Calculated properties

At the r²SCAN level, CaF2 (Pnma) shows a density of 3.52 g/cm³, an energy above competing phases of 35 meV/atom and a cohesive energy of 5.49 eV/atom. Experiment gives CaF2 (Fm-3m) a density of 3.18 g/cm³ (natural) and a cohesive energy of 1548 kJ/mol. According to r²SCAN, Ba7Gd6NiTe12 (R-3) has a bulk modulus of 28 GPa. At the HSE06+D3 level, ScSn2SbS6 (Pc) shows an energy of formation of -0.89 eV/atom. At the r²SCAN level, Zr2Ge3 (Immm) shows an energy of formation of -0.66 eV/atom. According to scattering in proportion to the density of states in r2SCAN with spin-orbit coupling, Bi2Po2Te (R-3m) (temperature: 300, doping: 20) has a Seebeck coefficient with 10²⁰ electrons per cm³ at 300 K, with scattering in proportion to the density of states of -27 μV/K and a Seebeck coefficient with 10²⁰ holes per cm³ at 300 K, with scattering in proportion to the density of states of 11 μV/K. According to r2SCANh, TiTaN3 (Ibca) has a calculated least direct gap of 1.30 eV, a calculated band gap with spin-orbit coupling of 1.29 eV, a density of 8.18 g/cm³ and an energy above competing phases of 37 meV/atom. At the r2SCAN+rVV10 level, Sn3N2 (P-3m1) shows a density of 7.03 g/cm³, a cohesive energy of 3.93 eV/atom and a states at Fermi level of 0.183 per eV per atom. According to r2SCAN+rVV10, ZrWO5 (P-1) has a density of 6.83 g/cm³, an energy above competing phases of 120 meV/atom and a cohesive energy of 6.93 eV/atom. At the r²SCAN level, Ti3Fe4Ge (Im-3m) shows a density of 7.46 g/cm³, an energy above competing phases of 141 meV/atom, a cohesive energy of 4.80 eV/atom and a states at Fermi level of 0.08 per eV per atom. At the G₀W₀@r2SCAN, before the exciton level, gurimite (barium orthovanadate) shows a calculated band gap by G0W0, before the exciton of 6.15 eV. At the r2SCAN+U level, Ni3HfO5 (Cmcm) shows an energy of formation of -2.04 eV/atom. According to r²SCAN, MgMoCo (Pm) has an energy of formation of 0.09 eV/atom. According to r²SCAN, Y2MgO4 (P21/c) has a net moment of 0.00 μB/atom. At the GGA-PBEsol level, the LiNiPd2 (100) surface (P4/mmm) shows a surface energy of 1.62 J/m2. At the r²SCAN level, the (110) facet of WB4 (tungsten tetraboride) (Immm) shows a work function of 5.17 eV. At the r2SCAN+rVV10 level, CdAuCF6 (P21) (spin polarization neglected) shows a density of 5.92 g/cm³, a cohesive energy of 3.88 eV/atom and a states at Fermi level of 0.039 per eV per atom. At the r²SCAN level, the K5Ag6TbCu2F32 (111) surface (P2) shows a surface energy of 0.29 J/m2. At the r²SCAN level, BaLa2SnTe2 (Pmmn) shows a net moment of 0.00 μB/atom. According to vdW-DF3-opt2, Sb2Te3 (antimony tritelluride) (P-3m1) has a density of 6.26 g/cm³ and an energy above competing phases of 11 meV/atom. As measured, Sb2Te3 (R-3m) has a density of 6.57 g/cm³. At the r²SCAN level, CsRbO (R-3m) shows a volume of 31.5 Å³/atom. According to LDA+U, Zn11Fe2O14 (R3m) has a twist of the spin spiral, by the generalised Bloch theorem of 373 ° per nm. According to r2SCAN+rVV10, Cs4Pb8Sn (I4mm) has a volume of 45.0 Å³/atom. At the HSE level, CaHg2F6 (P-31m) shows a calculated band gap of 3.94 eV. At the r2SCAN+U level, CoGa2O5 (Pnnm) shows a volume of 12.5 Å³/atom.